Simulation summary

Compound, Symmetry, Case, measured, Method, Remark, Result
KV2Te2, I4/mmm, -, -, r2SCAN+rVV10, -, E_form -0.6 eV per atom
TiNb3Te6, P6322, -, -, r2SCAN+rVV10, the magnetic order is undecided, maximum local magnetic moment 0.96 μB; saturation magnetisation μ_0M_s 0.05 T; abs(P(EF)) 77 %; energy of the lowest non-ferromagnetic order relative to the ferromagnetic state 4 meV per magnetic atom
Li6O2(O2), P21/c, -, -, r²SCAN, -, net spin moment 0.0 μB per atom
Y2Mg3P4, #10, -, -, r²SCAN, -, E_form -1.2 eV per atom
TmPt5, F-43m, -, -, r²SCAN, -, E_form -0.7 eV per atom
SrLa2Re4O12, Pm, -, -, HSE06, -, E_form -2.2 eV per atom
CmSI, #59, -, -, HSE06, -, theoretical bandgap energy 3.5 eV
YSc3O6, #146, -, -, r²SCAN, -, shear modulus μ 81 GPa; tensile modulus 210 GPa
AgMoPO4F2, I-4, -, -, r2SCAN+rVV10, -, cell volume per atom 14 Å3/atom
Ni4Pd, #71, "double counting: fixed, bands: pbesol, kelvin: 600", -, "PBEsol+DMFT at 600 K with a fixed double counting, paramagnetic", -, "DMFT spectral gap in the paramagnetic state 0.0 eV; mass renormalisation factor within DMFT 2.11; Sommerfeld coefficient γ per formula unit from DMFT 100.7 mJ/(mol K²); largest long-time local moment (z component, paramagnetic DMFT) 0.38 μB; max. local √⟨m_z²⟩ (DMFT) 1.05 μB"
potassium cyanide, #123, -, KCN (Fm-3m): formation enthalpy = -0.3904 eV/atom (298 K), r²SCAN, -, E_form -0.3 eV per atom
Fr8Te3, Pm-3m, -, -, r2SCAN+rVV10, -, bulk modulus B 8 GPa
Na15CaIn4O9F11, #6, -, -, r²SCAN, -, E_form -2.5 eV per atom
Sc2Co2Ru2SnSb, #99, -, -, r²SCAN, -, net spin moment 0.0 μB per atom
Ti4Te5, P63/mmc, -, -, r2SCAN+rVV10, -, E_form -0.8 eV per atom
LiNdBe2F8, #4, -, -, r²SCAN, -, shear modulus μ 28 GPa; tensile modulus 71 GPa